Simulation summary

* PdIn on InP(110): r2SCAN with HSE06 band edges (remark: this method failed a lab check: a barrier's change between two contacts on one III–V crystal; this method failed a lab check: a barrier's change between two nitrides or other such compounds on Si or Ge) electron barrier 0.419 eV, hole barrier 0.917 eV
* cubic AgSbF6(110) on top of hexagonal Si3N4(10-10): r2SCAN+rVV10 work of separation 1.98 J/m², shortest distance across 1.59 Å, interface dipole 0.350 eV
* P6422 TaSi2(0001) on I41/amd Sn(110): r2SCAN+rVV10 work of separation 1.97 J/m², shortest distance across 2.62 Å, contact potential -0.267 eV
* Ca3AlAs3 in Pnma: r²SCAN shear modulus 33 GPa, Young's modulus 81 GPa
* Cmcm YGe3(001) on I4/mcm Zr2Ni(211): r2SCAN+rVV10 work of separation 3.44 J/m², shortest distance across 2.30 Å, contact potential -0.221 eV
* cubic YMg(100) on top of cubic FeNi3(100): r2SCAN+rVV10 work of separation 3.38 J/m², shortest distance across 2.48 Å, contact potential -1.82 eV
* tetragonal Rb2HgO2(001) on top of InSe(0001) (P6_3/mmc): r2SCAN+rVV10 work of separation 0.200 J/m², shortest distance across 3.50 Å, interface dipole -1.26 eV
* intermetallic Sc2Sn in Pnma, no. 62: r²SCAN (remark: the magnetic order is undecided) largest atomic moment 0.07 μB, magnetisation 0.02 T, size of the spin polarisation at Fermi level 39 %, lead of parallel spins over the best other order 0.0 meV per magnetic atom
* P4/mmm FePt(001) on F-43m InAs(100): r2SCAN+rVV10 shortest distance across 2.43 Å, interface dipole -0.993 eV
* AsTeSe2 in P1, no. 1: r2SCAN+D4 density 4.45 g/cm³, energy above competing phases 58 meV/atom
* wurtzite-derived Mg2PN3: r²SCAN formation energy -1.12 eV per atom
* TaN(100) contact to single-layer ZrSe2: r2SCAN+rVV10 unrelaxed work of separation 1.64 J/m², spacing 2.66 Å, work function of the contact 3.15 eV, change of vacuum level on adding the sheet 1.84 eV